DFT results

crystal  system  theory  remark  result
gas-phase dissociative electron attachment e⁻ + SiMe3(OAc) → SiMe3 + OAc⁻  -  B2GP-PLYP-D3(BJ)//ωB97X-D3(BJ)  not checked against measurements  thermochemical threshold at 0 K 2.08 eV
one Mo atom on free-standing monolayer h-BN with a single N vacancy  -  r2SCAN+rVV10  this method missed its lab check  binding energy at the global-minimum site with respect to the free atom, positive if bound 3.62 eV; saddle-point energy for passing through, measured from the free-atom limit -0.44 eV; most favourable site energy per Mo atom relative to bulk Mo 2.37 eV; energy change on moving one Mo atom from the bulk to the transition state for crossing the sheet 5.55 eV; most favorable site energy, adatom on the perfect sheet as reference -3.37 eV; energy relative to an adatom on the pristine sheet at the transition state for passing through -0.19 eV
Cu(111) (clean surface)  1,3-dimethylimidazol-2-ylidene adsorbed, 0.88 nm² cell  transition-state theory on rev-vdW-DF2//r2SCAN+rVV10  this method missed its lab check on desorption  Arrhenius desorption activation energy of the intact molecule at 250 °C 1.38 eV; log10 of the rate coefficient for molecular desorption in s⁻¹ at 150 °C 0.8; log10 of the rate coefficient for molecular desorption in s⁻¹ at 250 °C 3.9; log10 of the rate coefficient for molecular desorption in s⁻¹ at 350 °C 6.1; log10 of the rate coefficient for molecular desorption in s⁻¹ at 450 °C 7.6
a-InGaZnO4  In atom (bonded to 5 O; 3.47 Å from the defect) at interstitial H (charge -1; as H on metal; nearest metals Zn at 1.6 Å, Zn at 1.7 Å, Zn at 3.0 Å, Ga at 3.1 Å and Zn at 3.2 Å)  HSE06 on r2SCAN geometries  such values missed their lab check, which had only other elements; a learned potential made the glass; usually not the lowest form at this charge  quadrupole coupling constant C_Q of ¹¹⁵In 283 MHz
the reaction Ru(PhEt)(chd)* → Ru(cyclo[CH2CHCHCHCHCH])(PhEt)* + H* on Ru(0001) precovered with 1.3 PhEt per nm²  1.59 nm² cell, PhEt: ethylbenzene, chd: 1,3-cyclohexadiene  harmonic transition-state theory on RPBE//rev-vdW-DF2  may be too fast, as any rise to the separated fragments isn't counted; the reactant is unbound in this method, so this means little  log10 of the rate constant of the forward reaction in s⁻¹ at 200 °C 8.1; log10 of the rate constant of the forward reaction in s⁻¹ at 300 °C 9.0; log10 of the rate constant of the forward reaction in s⁻¹ at 400 °C 9.6
gas-phase ion-pair formation e⁻ + Si(allyl)Me3 → SiMe3⁺ + allyl⁻ + e⁻  -  ωB97M-V//ωB97X-D3(BJ)  not checked against measurements  thermochemical threshold at 0 K 8.91 eV
electron-impact fragmentation of Rh(CO)2(NO) gas into the anion Rh(CO)(NO)⁻ and the cation CO⁺  -  CCSD(T)//ωB97X-D3(BJ)  not checked against measurements; some of this molecule's thresholds have a large triples correction  thermochemical threshold at 0 K 14.10 eV
GaN with 33.3% cation-site La doping in the layered-hexagonal (h-BN-type) phase, layers held planar  stress-free, one quasi-random Ga32La16N48 cell  r2SCAN  not checked against measurements  unit-cell dimension a 3.579 Å; unit-cell parameter c 5.436 Å
amorphous InGaZnO_x (In/Ga/Zn molar ratio 2/1/1)  O atom (bonded to 2 In and 1 Zn; to 3 In and 1 Zn without the defect; 2.42 Å from the defect) at an O vacancy (charge 0; the missing O was bonded to 4 In; nearest metals In at 1.9 Å, In at 2.2 Å, In at 2.6 Å, In at 2.7 Å and Zn at 3.2 Å)  r2SCAN  not checked against measurements; a learned potential made the glass; with the core hole its sign may differ  O 1s XPS binding energy shift (initial-state approximation) referenced to the mean of all O sites in the defect-free film -0.35 eV; initial-state O 1s core-level shift (CLS) from the same atom's binding energy in the pristine structure -0.10 eV
bare Mo(110) slab  Cl atom (in ClTi; bonded to Ti, and to Mo of the surface) of the adsorbed product of the step TiCl2* → TiCl* + Cl* (earlier: TiCl4 dissociates at its bond to Cl, then the fragment gives Cl to the face), coverage 0.89 per nm²  r2SCAN ΔSCF on r2SCAN+rVV10 geometries  not checked against measurements; the product may have lower forms  Cl 2p3/2 core-level shift (CLS) from Cl bound to Ti in gas-phase TiCl4 after conversion to the vacuum scale by adding the adsorbate-free surface's work function -2.47 eV; Cl 2p3/2 initial-state shift vs. Ti-bound Cl in TiCl4(g), adsorbate-free surface work function added -0.10 eV; final-state relaxation contribution to the Cl 2p3/2 chemical shift from chlorine bonded to titanium in the free TiCl4 molecule, vacuum-referenced by adding the adsorbate-free surface's work function -2.37 eV
breaking of the Ga-As bond in a cluster model of GaAs, Ga(OH)2(H2O)-AsH2, on reaction with H2SO4 in the aqueous phase  3 further explicit waters, etchant at 1 mol/L, its parts already together, a path on which the metal first binds the new group  LC-ωPBE-D3(BJ)/SMD//B3LYP-D4  this method missed its lab check; the metal has fewer neighbors than in many solids, so may react far more easily than its film; the metal may hold too few waters; ωB97M-V's barriers on metals are below measured ones  Gibbs energy of activation at 25 °C taken as the largest increase from the reactants or any preceding minimum on or off the reaction path 55.4 kJ mol⁻¹; per-bond log10 TST rate (rate in s⁻¹) for 1 M preassociated etchant at T = 25 °C 3.1
first transition state in the aqueous cleavage of the Si-N bond of Si(NHSiH3)2F-NHSiH3 (a cluster model of silicon nitride) by H3PO4 with H3O⁺  3 further explicit waters, etchant at 1 mol/L, its parts already together, associative path; at this point: Si-O forms  B3LYP-D4/C-PCM  -  Si-N bond distance (bond to the leaving group) 1.839 Å; unsigned wavenumber of the imaginary mode 43 cm^-1; Si···O distance for the bond being formed 2.953 Å; attack angle relative to the bond to the leaving group 79 °